{"formula": "orthorhombic PtTh6C4", "sg": "Cmcm, #63", "xc": "Boltzmann equation in r2SCAN+rVV10", "remark": "without scattering by electrons; metallic, and in good metals electrons carry most of the heat; the lattice part leaves out scattering by electrons, so may be too high", "ratio of the best direction's lattice thermal conductivity to the worst's at 300 K by the Boltzmann equation in r2SCAN": 2.05, "lattice thermal conductivity in its worst direction at 300 K by the Boltzmann equation in r2SCAN [W/(m K)]": 2.28, "mean lattice thermal conductivity in r2SCAN with dispersion forces at 300 K [W/(m K)]": 3.2}
{"formula": "cubic ordered AlAs0.875P0.125", "sg": "F-43m, #216", "xc": "Boltzmann equation in r2SCAN+rVV10", "ratio of the best direction's lattice thermal conductivity to the worst's at 300 K by the Boltzmann equation in r2SCAN": 1.00, "lattice thermal conductivity in its worst direction at 300 K by the Boltzmann equation in r2SCAN [W/(m K)]": 64.57, "mean width of the phonons, as a share of their frequency, at 300 K by the Boltzmann equation in r2SCAN [%]": 0.29, "mean lattice thermal conductivity in r2SCAN with dispersion forces at 300 K [W/(m K)]": 64.6}